DFT results

- gamma-NaAsSe₂: r2SCAN+rVV10 electron effective mass along c 0.26 mₑ, electron effective mass along the b axis 0.64 mₑ, electron effective mass me* along the a direction 41 mₑ